At the the mean of r2SCAN and BEEF-vdW level, oxygen on a monolayer of Co on Ni on Co(0001) at -2% strain shows an E$_{ads}$(O) at 1/4 ML of -2.58 eV, a differential O adsorption energy from 1/4 to 1/2 ML of -1.50 eV and an energy change on swapping the surface and subsurface layers under oxygen of 0.13 eV per atom. According to the mean of r2SCAN and BEEF-vdW, oxygen on a monolayer of Re on Mo on W(110) has an E$_{ads}$(O) at 1/4 ML of -3.46 eV and an energy change on swapping the surface and subsurface layers under oxygen of -0.29 eV per atom. According to r2SCAN, the B impurity occupying the Si site with 1 Ti, 1 Ge and 3 Si neighbours at the interface between Si$_{0.5}$Ge$_{0.5}$ and amorphous Ti$_{0.50}$(Si,Ge)0.50 (plane 1, site 1, wide sample 9) has a dopant-induced volume change of -10.2 Å^3, a remaining energy difference once the dopant is removed of 0.00055 eV and a size of the volume change retained after the dopant is taken out of 0.23 Å^3. At the HSE06 + SOC level, substitutional S on Si site 2 (3 Ge and 1 Si neighbors) in layer 4 of the a-Ti$_{0.33}$(Si,Ge)0.67/Si$_{0.5}$Ge$_{0.5}$ interface (sample 4) shows an energy change on segregation from the bulk of -0.41 eV and an electron Schottky barrier shift Δφ$_{Bn}$ of -0.451 eV. At the r2SCAN (VASP, unrelaxed, k points: 4, spin orbit: False) level, Sn for Ge in the film (site 1, with 1 Ti and 4 Ge as neighbours) at a contact of amorphous Ti0.33(Si,Ge)0.67 on Si0.5Ge0.5, sample 2 shows an energy change on segregation from the bulk of -0.37 eV and an electron Schottky barrier shift Δφ$_{Bn}$ of -0.02 eV. According to BEEF-vdW (VASP, free layers: 2, layers: 4), O/Sc/Sc/Zr(0001) has an E$_{ads}$(O) at 1/4 ML of -6.15 eV and a differential O adsorption energy from 1/4 to 1/2 ML of -6.12 eV. According to r2SCAN (our DFT code, four layers), oxygen adsorbed on a single atomic layer of palladium over rhodium on iridium (111) subjected to +1% strain has an E$_{ads}$(O) at 1/4 ML of -1.19 eV and a ν$_{⊥}$(O) at 1/4 ML of 456 1/cm. At the r2SCAN level, Al substituting for Ge in the amorphous Ti$_{0.50}$(Si,Ge)0.50 contact film on Si$_{0.5}$Ge$_{0.5}$ (site 15 with 6 Ti, 1 Ge and 1 Si neighbors, wide sample 3) shows a dopant-induced volume change of -1.22 Å^3, a remaining energy difference once the dopant is removed of -0.00023 eV and a size of the volume change retained after the dopant is taken out of 0.016 Å^3. At the the mean of r2SCAN and BEEF-vdW level, oxygen on a monolayer of Ir on Ru on Ir(111) at +4% strain shows an E$_{ads}$(O) at 1/4 ML of -1.87 eV, a differential O adsorption energy from 1/4 to 1/2 ML of -1.20 eV and an energy change on swapping the surface and subsurface layers under oxygen of -0.20 eV per atom. According to LDA (CP2K, unrelaxed, basis: double-ζ polarised, mesh ang: 28, reach ang: 12, transmission mesh ang: 130), a (11-22) grain-boundary interface in ruthenium has an area-specific resistance (ASR) of 0.401 fΩ m². At the HSE06 (VASP, unrelaxed, k points: 4) level, As substituting for Si on the film side of the interface between Si and amorphous Ti$_{0.62}$Si$_{0.38}$ (sample 1, site 8, coordinated by 6 Ti and 2 Si) shows an energy change on segregation from the bulk of -0.79 eV and an electron Schottky barrier shift Δφ$_{Bn}$ of -0.049 eV. At the HSE06 + SOC level, an atom of carbon inserted among 3 Ti, 3 Ge and 1 Si neighbours in a void of the amorphous Ti$_{0.50}$(Si,Ge)0.50 contact film on Si$_{0.5}$Ge$_{0.5}$ (sample no. 3, site no. 3) shows an energy change on segregation from the bulk of -0.7 eV and an electron Schottky barrier shift Δφ$_{Bn}$ of 0.105 eV. According to r2SCAN (VASP, free layers: 2, k points: 12, layers: 5, spin orbit: False), the O-covered Ir–Os–Ir(111) surface has an E$_{ads}$(O) at 1/4 ML of -1.60 eV and a ν$_{⊥}$(O) at 1/4 ML of 487 1/cm. At the r2SCAN (our DFT code, on VASP's structure, spin orbit: False) level, the Sb-on-Si defect in atomic layer 4 (site 1, next to 4 Si atoms) of the Si/amorphous Mo$_{0.33}$Si$_{0.67}$ junction, sample 2 shows an energy change on segregation from the bulk of -0.5 eV and an electron Schottky barrier shift Δφ$_{Bn}$ of -0.747 eV. At the HSE06 + SOC level, a-Ti$_{0.50}$(Si,Ge)0.50/Si$_{0.5}$Ge$_{0.5}$ interface model 10 with Ga_Ge in plane 3 (site 3, first shell of 2 Ge and 2 Si) shows an energy change on segregation from the bulk of -0.55 eV and an electron Schottky barrier shift Δφ$_{Bn}$ of 0.330 eV. At the r2SCAN level, a Σ17(223) grain boundary in Cu, second form, with S for its roomy atom shows a mean segregation energy ΔE$_{seg}$ per point defect of -0.45 eV, a grain boundary energy (GBE) of 0.64 J/m^2, an excess volume per unit grain boundary area of 0.870 Å and an area-specific resistance (ASR) of 0.556 fΩ m². According to HSE06, the Pb jump along Si¹⁺→O→Si⁴⁺ at the SiO$_{2}$/Si(110) interface (structure A, crossing no. 28, θ(Si–O–Si) = 150°) has a ΔE of the hop of 0.940 eV. At the the mean of r2SCAN and BEEF-vdW level, oxygen on Pd(111) at +1.5% strain shows an E$_{ads}$(O) at 1/4 ML of -1.47 eV, a differential O adsorption energy from 1/4 to 1/2 ML of -0.76 eV, an oxygen adsorption energy for the coverage step from 1/2 to 1 ML of 0.44 eV, a work function at 1/4 ML relative to the clean surface of 0.56 eV, a ν$_{⊥}$(O) at 1/4 ML of 427 1/cm and an energy change on swapping the surface and subsurface layers under oxygen of 0.00 eV per atom. At the HSE06 level, the S hop along Si2+–O–Si4+ (Si(001)/SiO$_{2}$ interface, model A, crossing 15, θ(Si–O–Si) = 142°) shows a defect formation energy E$_{form}$, taking the atom in crystalline silicon as the reference of 1.13 eV, a ΔE of the hop of 0.400 eV and an E$_{mig}$ of 0.86 eV. According to r2SCAN (CP2K, on a learned potential's structure, mesh ang: 28, transmission mesh ang: 130), the second configuration of the Mo Σ19(116) GB with interstitial S at site 3 has an area-specific resistance (ASR) of 1.130 fΩ m². According to PET-MAD (a learned potential), the O-decorated (20-23) grain boundary of Ru (interstitial site no. 3) has a mean segregation energy ΔE$_{seg}$ per point defect of -0.65 eV and an excess volume per unit grain boundary area of 0.490 Å. At the r2SCAN level, a Σ5(210) GB in Ir with interstitial S at site 1 shows a mean segregation energy ΔE$_{seg}$ per point defect of -1.68 eV, a grain boundary energy (GBE) of -0.0100 J/m^2, an excess volume per unit grain boundary area of 0.963 Å and an area-specific resistance (ASR) of 0.852 fΩ m². At the r2SCAN (VASP) level, oxygen on a monolayer of Tc on Ru on Ir(111) shows an E$_{ads}$(O) at 1/4 ML of -3.82 eV and a differential O adsorption energy from 1/4 to 1/2 ML of -3.58 eV. At the r2SCAN level, the selenium dopant replacing germanium at site 8 of atomic plane 5 (coordinated by 1 Ge and 3 Si) at the interface between Si$_{0.5}$Ge$_{0.5}$ and amorphous Ti$_{0.50}$(Si,Ge)0.50, wide sample 3 shows a dopant-induced volume change of 4.91 Å^3, a remaining energy difference once the dopant is removed of 0.00092 eV and a size of the volume change retained after the dopant is taken out of 0.44 Å^3. According to r2SCAN (our DFT code, on a learned potential's structure), the O-doped Mo Σ13(510) GB (interstitial site 1) has an area-specific resistance (ASR) of 0.93 fΩ m². At the r2SCAN level, a Σ9(114) grain boundary in Cu with O in hole 1 shows a mean segregation energy ΔE$_{seg}$ per point defect of -0.72 eV, a grain boundary energy (GBE) of 0.31 J/m^2, an excess volume per unit grain boundary area of 0.486 Å and an area-specific resistance (ASR) of 0.419 fΩ m². According to CCSD(T) at the basis limit, the SiF$_{2}$-loss channel of H$_{3}$Si–SiF$_{3}$ has an energy barrier of 2.268 eV and an E(products) − E(reactants) of 1.605 eV. According to HSE06 + SOC, Sn for Si in plane 1 (site 2, with 2 Mo and 3 Si as neighbours) at a contact of amorphous Mo0.33Si0.67 on Si, sample 1 has an energy change on segregation from the bulk of -0.71 eV and an electron Schottky barrier shift Δφ$_{Bn}$ of 0.241 eV. According to HSE06 + SOC, the P-on-Si defect in atomic layer 4 (site 1, next to 4 Si atoms) of the Si/amorphous Pt$_{0.50}$Si$_{0.50}$ junction, sample 3 has an energy change on segregation from the bulk of -0.89 eV and an electron Schottky barrier shift Δφ$_{Bn}$ of -1.024 eV. According to HSE06 (VASP, unrelaxed, spin: True), Al_Si at the a-Ti$_{0.50}$Si$_{0.50}$/Si contact (sample 23, plane 1, site 1, neighbours: 1 Ti, 4 Si) has an energy change on segregation from the bulk of -1.19 eV and an electron Schottky barrier shift Δφ$_{Bn}$ of 0.088 eV. According to HSE06 (VASP, unrelaxed, k points: 2), the B-on-Si defect in atomic layer 4 (site 1, next to 4 Si atoms) of the Si/amorphous Ti$_{0.50}$Si$_{0.50}$ junction, sample 26 has an energy change on segregation from the bulk of -0.98 eV and an electron Schottky barrier shift Δφ$_{Bn}$ of 0.732 eV. At the r2SCAN (our DFT code, on VASP's structure) level, the Ga-on-Si defect in atomic layer 2 (site 3, next to 4 Si atoms) of the Si/amorphous Zr$_{0.50}$Si$_{0.50}$ junction, sample 1 shows an energy change on segregation from the bulk of -0.52 eV and an electron Schottky barrier shift Δφ$_{Bn}$ of 0.253 eV.